Simulation summary

Q: What does PET-OMat-S (machine-learned potential) give for W2CuPt (Pmm2)?
A: The E_form is 0.0 eV per atom.

Q: What does AM05 give for K (Im-3m) (at 4 GPa)?
A: The density of states within about 0.2 eV of the Fermi energy is 0.684 states/eV per atom, the Fermi velocity averaged over the Fermi surface is 7.764 10⁵ m/s, the Drude ħω_p (rms average over x, y and z) is 4.794 eV and the product of resistivity and electron mean free path, averaged over directions is 16.50 10⁻¹⁶ Ω m².
Experiment gives K (Im-3m) at ambient pressure a plasma energy of 3.84 eV (300 K, extrapolated from infrared, Drude fit from infrared).

Q: What does DFT (PBE) give for P2TaOsO8 (I-4)?
A: The magnetization M is 0.2 μB per atom.

Task: estimate the DFT (PBEsol) result for PdPtTe2 (P-3m1) (+2.4% [1-100] uniaxial strain, lateral dimensions fixed).
Answer: nearest-neighbor distance averaged over all atoms 2.785 angstrom, d_min(Pt–first shell) 2.780 angstrom and longest Pt bond length in the first coordination shell 2.813 angstrom

Q: What does HSE06 hybrid DFT give for Al2SeS (Pmn21)?
A: The calculated E_g is 2.5 eV.

Task: estimate the GFN1-xTB (tight binding) result for W2Mo2S7Se (P3m1) (-1.5% (0001) biaxial strain).
Answer: average volume per atom 17 Å³/atom

Task: estimate the PBE+D3(BJ) result for WMoO4 (P-6m2) (remark: doubtful).
Answer: relative permittivity ε_r (electronic contribution, averaged over directions) 9.318

Task: estimate the DFT (PBE) result for Ti2Mo2C3Si (P63/mmc) (-0.8% biaxial strain in the (0001) plane).
Answer: density of states within about 0.4 eV of the Fermi energy 0.456 states/eV per atom, elastic strain energy 2.024 meV per atom and mean in-plane normal stress in the tension-positive convention -3.532 GPa